Calculated properties

crystal, case, functional, remark, result
the reaction Ir(CH2CHCHCH2)(Cp)* + H* → Ir(CH2CHCHCH2)* + CpH* on Ir(100), -, harmonic transition-state theory on optB88-vdW//rev-vdW-DF2, "the same calculation in rev-vdW-DF2 missed its lab check on barriers; the path may rise further; only an estimate, as no saddle converged", "log10 of the forward rate constant in s⁻¹ at 200 °C, per site at unit coverages 4.6; log10 of the forward rate constant in s⁻¹ at 300 °C, per site at unit coverages 5.9; log10 of the forward rate constant in s⁻¹ at 400 °C, per site at unit coverages 6.9; log10 of the backward rate constant in site⁻¹ s⁻¹ at 300 °C and unit coverages -23.8"
the reaction Rh(EtCp)(cod)* → Rh(cod)* + (EtCp)* on Rh(111) precovered with 7.6 O per nm², "1.57 nm² cell, cod: 1,5-cyclooctadiene", harmonic transition-state theory on RPBE//rev-vdW-DF2, "includes a transfer of charge that depends on the cell, and is probably overstated; the layer has a lower arrangement that the search missed; the layer rearranges into a higher form than its reference, and a lower one may exist; the search may have missed a lower arrangement of the layer; the saddle is mainly another motion than the bond's breaking; may be too fast, as any rise to the separated fragments isn't counted; the reactant is unbound in this method, so this means little", log10(kf/s⁻¹) at 200 °C -8.9; log10(kf/s⁻¹) at 300 °C -5.3; log10(kf/s⁻¹) at 400 °C -2.7
dissociation of adsorbed CH3CH(CH3)OH into adsorbed CH3C(CH3)OH and H on PF3-precovered Ru(0001) (2.9 PF3 per nm²), simulation cell of 1.02 nm² in the surface plane, harmonic transition-state theory on RPBE//rev-vdW-DF2, "may be too fast, as any rise to the separated fragments isn't counted", log10(kf/s⁻¹) at 200 °C 0.2; log10(kf/s⁻¹) at 300 °C 2.3; log10(kf/s⁻¹) at 400 °C 3.8